Computed values

aminated monoclinic HfO2(001), with 3.8 bridging NH2 and 3.8 bridging OH per nm², intact adsorbed HCOOH, coverage 0.95 per nm² / r2SCAN on r2SCAN+rVV10 geometries (remark: the surface is metastable, as it has a lower form; at best metastable, as a reacted form is lower) / change in vacuum level on adsorption (after minus before): -0.30 eV
dehydrated amorphous SiO2 with strained, exposed Si sites and 1.4 free OH/nm², intact adsorbed HfCp2Cl2, surface coverage 0.69 nm⁻² / r2SCAN on r2SCAN+rVV10 geometries (remark: one small patch, and a learned potential made the glass; the surface is metastable, as it has a lower form) / change in vacuum level on adsorption (after minus before): -1.53 eV
clean Ge(100)-p(2×2) with buckled dimers, intact adsorbed hexafluorobutadiene, surface coverage 0.78 nm⁻² / r2SCAN on r2SCAN+rVV10 geometries / change in vacuum level on adsorption (after minus before): 0.56 eV
Cl:Si0.5Ge0.5(100)-(2×1) with both atoms of every dimer singly Cl-terminated, reacted MoO2Cl2 (turned into Cl3MoO2 (with Cl from the slab, on Si)), surface coverage 0.82 nm⁻² / r2SCAN on r2SCAN+rVV10 geometries (remark: one random arrangement of the alloy; other products may be lower) / change in vacuum level on adsorption (after minus before): 0.03 eV
Si(111), with one Cl on each top Si atom, reacted ClF3 (split into Cl (on Si), 2 × F (on Si) and Cl2FSi (with Cl2Si from the slab, with no bond to the surface)), coverage 0.87 per nm² / r2SCAN on r2SCAN+rVV10 geometries (remark: other products may be lower) / change in vacuum level on adsorption (after minus before): -0.14 eV
hydroxyl-terminated hexagonal La2O3(0001) with a surface OH density of 10.0 nm⁻², adsorbed product of the step O-H* + Ti(NMe2)4 → O-Ti(NMe2)3* + HNMe2, surface coverage 0.83 nm⁻² / r2SCAN on r2SCAN+rVV10 geometries (remark: one of several forms of this termination; the surface is metastable, as it has a lower form; the product may have lower forms) / change in vacuum level on adsorption (after minus before): 0.52 eV
hydroxylated monoclinic ZrO2(-111), with 4.5 bridging OH per nm², adsorbed product of the step O-H* + O-Hf(NEtMe)3* → (O)2Hf(NEtMe)2* + HNEtMe (earlier: Hf(NEtMe)4 binds at O-H and loses NEtMe as HNEtMe), coverage 0.75 per nm² / r2SCAN on r2SCAN+rVV10 geometries (remark: the product may have lower forms) / change in vacuum level on adsorption (after minus before): -0.08 eV
bare, unpassivated (101) surface of the anatase polymorph of TiO2, intact adsorbed hexafluorobutadiene, surface coverage 0.86 nm⁻² / r2SCAN on r2SCAN+rVV10 geometries (remark: at best metastable, as a reacted form is lower) / change in vacuum level on adsorption (after minus before): -0.62 eV
hydroxylated α-Al2O3 (0001) facet with bridge-bonded OH at a surface concentration of 15.3/nm², intact adsorbed BuPO3H2, surface coverage 0.73 nm⁻² / r2SCAN on r2SCAN+rVV10 geometries / change in vacuum level on adsorption (after minus before): 0.22 eV
fluorinated bixbyite In2O3(111) surface (3.4 bridging F/nm²), reacted HCOOH (split into CHO2 (on In) and H (on O)), surface coverage 0.56 nm⁻² / r2SCAN on r2SCAN+rVV10 geometries (remark: other products may be lower) / change in vacuum level on adsorption (after minus before): -0.21 eV
wurtzite ZnO(10-10) bearing 11.9 F per nm² after fluorination, intact adsorbed HfCl4, surface coverage 0.75 nm⁻² / r2SCAN on r2SCAN+rVV10 geometries (remark: the surface is metastable, as it has a lower form; at best metastable, as a reacted form is lower; a bond of the surface opens) / change in vacuum level on adsorption (after minus before): -0.11 eV
(0001) face of beta-Si3N4 bearing 6.0 NH2 and 6.0 NH species per square nanometre, intact adsorbed Zr(NMe2)4, surface coverage 0.67 nm⁻² / r2SCAN on r2SCAN+rVV10 geometries / change in vacuum level on adsorption (after minus before): -0.04 eV
AlN(0001) with 0.75 ML OH and 0.25 ML H2O together capping every top Al atom, reacted Hf(NMe2)4 (turned into C8H26HfN4 (with H2 from the slab, on O)), surface coverage 1.00 nm⁻² / r2SCAN on r2SCAN+rVV10 geometries (remark: the slab has an unscreened polarization field; the surface is metastable, as it has a lower form; other products may be lower) / change in vacuum level on adsorption (after minus before): -1.57 eV
bare zinc-blende ZnS(110), reacted SiCl4 (split into Cl3Si (on S and Zn) and Cl (on Zn)), surface coverage 0.82 nm⁻² / r2SCAN on r2SCAN+rVV10 geometries (remark: other products may be lower) / change in vacuum level on adsorption (after minus before): 0.33 eV